Computed values

HSE predicts that Sr7CoMn4Sb4O24 [P1] has a density of 5.93 g/cm³ and an energy above competing phases of 45 meV/atom.

r2SCAN+rVV10 gives La2Ti2O7 [P21] a density of 5.82 g/cm³, an energy above competing phases of -23 meV/atom and a cohesive energy of 7.18 eV/atom. In the lab, it shows a density of 5.78 g/cm³ (monoclinic layered perovskite, theoretical density from unit cell).

r²SCAN gives Pt8AuSn7S8 [P1] a density of 10.16 g/cm³, an energy above competing phases of 87 meV/atom, a cohesive energy of 4.51 eV/atom and a states at Fermi level of 0.31 per eV per atom.

r2SCAN+rVV10 predicts that BaSrIr [P21/m] has a density of 5.78 g/cm³, an energy above competing phases of 43 meV/atom, a cohesive energy of 4.11 eV/atom and a states at Fermi level of 0.74 per eV per atom.